Computed values

When rhombohedral MgCu₅ [R32] is calculated with PBEsol, the density of states within about 0.4 eV of the Fermi level is 0.308 states/eV per atom.